Simulation summary

SrCaZnN2 [I4mm] / PBEsol (remark: doubtful) / me*: 0.36 m_e
sinoite (disilicon dinitride oxide), (001) biaxial strain, ε = +1.5% / B1WC / theoretical minimum direct band gap: 6.304 eV
MgGeN2 [Cm] / vdW-DF2 (remark: without LO-TO splitting) / maximum zone-center phonon frequency (no LO-TO splitting): 712 1/cm
rhombohedral La₂SeF₂Cl₂ [R3̄m, No. 166], uniaxially strained by +1.2% along [11̄00] / rVV10 / atomic volume: 22.9 A^3/atom